DFT results

AM05 predicts that ZrMoP (space group P-62m) has a near-Fermi-level density of states (DOS, window half-width ≈ 0.2 eV) of 0.424 states/eV per atom.